Calculated properties

r²SCAN gives a sheet of S2Ta an E_vac − EF of 6.1 eV. GGA-PBE gives the (001) surface of SnGe2O6 (space group C2/c) (10.6 Å film) an ionization energy of 7.2 eV. GGA-PBE gives the (11-20) surface plane of trigonal Mo2W (space group P-3m1, no. 164) (4.5 Å film) an E_surf of 2.8 J m⁻². GGA-PBEsol predicts that the (110) surface plane of cubic Al2OsRh (space group Fm-3m, no. 225) (4.2 Å film) has a DOS near EF (about ±0.2 eV) of 1.173 states/eV per atom.